Simulation summary

According to PET-OMAD-S (machine-learned potential), W2MoO9 (Cmmm) (remark: without LO-TO splitting) has a highest-frequency Γ mode without LO–TO splitting of 946 1/cm. According to DFT-PBEsol, LaAgZnAs₂ (P3m1) (+3.6% shear strain between [1-100] and [0001]) (remark: without LO-TO splitting) has a highest-frequency Γ mode without LO–TO splitting of 200 1/cm. At the MACE-MPA-0 (machine-learned potential) level, tungsten monocarbide (WC) (Fm-3m) (-1% biaxial strain in the (110) plane) (remark: without LO-TO splitting) shows a highest-frequency Γ mode without LO–TO splitting of 76 1/cm. According to MACE-MPA-0 (machine-learned potential), PtCo₃Si₄ (Amm2) (remark: without LO-TO splitting) has a highest-frequency Γ mode without LO–TO splitting of 368 1/cm.